| compound | space group | system | method | remark | net spin moment of the cell [μB] | largest spin moment on one atom [μB] |
|---|---|---|---|---|---|---|
| FrY2F7 | #65 | neutral missing yttrium atom, supercell size: 30 atoms | GGA-PBEsol | - | 3 | 0.477 |
| AuBe5-type UNi5 | - | substitutional palladium on the nickel site (16-fold site), 1 out of 20 | GGA-PBEsol | doubtful | 0.166 | 0.113 |
| InAl2N3 | Cc | neutral N vacancy (site 2 of 3), 36-atom cell | r2SCAN+D4 | - | 1 | 0.049 |
| beta-MgMoO4 | - | substitutional phosphorus on the oxygen site (site 1 of 5), 1 out of 32 | r²SCAN | - | 1 | 0.403 |